{"compound": "Ag3CuF6", "space_group": "I4/m, No. 87", "method": "HSE06", "magnetization M [Bohr magnetons per atom]": 0.00}
{"compound": "Ag2In2GeSe6", "space_group": "Cc, No. 9", "method": "r2SCAN+rVV10", "magnetization M [Bohr magnetons per atom]": 0.00}
{"compound": "Na3B4N5", "space_group": "P-6, No. 174", "method": "r2SCAN", "magnetization M [Bohr magnetons per atom]": 0.00}
{"compound": "Ca4Cd2AsP3", "space_group": "Cm, No. 8", "method": "r2SCAN", "magnetization M [Bohr magnetons per atom]": 0.00}
{"compound": "Fe3V2O8", "space_group": "P-1", "method": "r2SCAN+U", "remark": "the magnetic order is undecided", "magnetization M [Bohr magnetons per atom]": 0.15}
{"compound": "Li13Pd3", "space_group": "P4/mmm", "method": "r2SCAN", "magnetization M [Bohr magnetons per atom]": 0.00}
{"compound": "SrEuNBr", "space_group": "P2/m, No. 10", "method": "r2SCAN", "remark": "the magnetic order is undecided", "magnetization M [Bohr magnetons per atom]": 1.75}
{"compound": "CuZnGaS3", "space_group": "C222_1, No. 20", "method": "r2SCAN", "magnetization M [Bohr magnetons per atom]": 0.00}
{"compound": "LaYAsTe", "space_group": "P2_1/m, No. 11", "method": "PBE", "magnetization M [Bohr magnetons per atom]": 0.00}
{"compound": "SiPNCl6", "space_group": "C2/m", "method": "r2SCAN+D4", "magnetization M [Bohr magnetons per atom]": 0.00}
{"compound": "Mn5Be7", "space_group": "P-3m1", "method": "r2SCAN", "magnetization M [Bohr magnetons per atom]": 0.00}
{"compound": "Li2RhH3", "space_group": "Cmmm, No. 65", "method": "r2SCAN", "magnetization M [Bohr magnetons per atom]": 0.00}
{"compound": "WMoC2", "space_group": "P-6m2", "method": "PBE", "magnetization M [Bohr magnetons per atom]": 0.00}
{"compound": "KZnAs", "space_group": "P6_3/mmc, No. 194", "method": "optB86b-vdW", "magnetization M [Bohr magnetons per atom]": 0.00}
{"compound": "Sr3Ta2O8", "space_group": "R-3m, No. 166", "method": "HSE06", "magnetization M [Bohr magnetons per atom]": 0.00}
{"compound": "Rb2Mn2CrS4", "space_group": "Ima2, No. 46", "method": "r2SCAN", "magnetization M [Bohr magnetons per atom]": 0.00}
{"compound": "LiNiOsO4", "space_group": "Imma, No. 74", "method": "r2SCAN+U", "magnetization M [Bohr magnetons per atom]": 0.13}
{"compound": "Co3CrI8", "space_group": "Cc", "method": "r2SCAN+U+rVV10", "magnetization M [Bohr magnetons per atom]": 0.00}
{"compound": "Cs2NaCrBr6", "space_group": "P-3m1", "method": "r2SCAN+rVV10", "magnetization M [Bohr magnetons per atom]": 0.00}
{"compound": "LaAuCdAs2", "space_group": "P2/m, No. 10", "method": "r2SCAN+rVV10", "magnetization M [Bohr magnetons per atom]": 0.00}
{"compound": "chalcopyrite AgAlS2", "space_group": "I-42d", "method": "HSE06", "magnetization M [Bohr magnetons per atom]": 0.00}
{"compound": "Hf6SiAs2", "space_group": "P-62m, No. 189", "method": "r2SCAN", "magnetization M [Bohr magnetons per atom]": 0.00}
{"compound": "CaNiRhP2", "space_group": "I4/mmm, No. 139", "method": "r2SCAN", "magnetization M [Bohr magnetons per atom]": 0.00}
{"compound": "Rb2MnBr5", "space_group": "P4/mmm, No. 123", "method": "r2SCAN+rVV10", "magnetization M [Bohr magnetons per atom]": 0.00}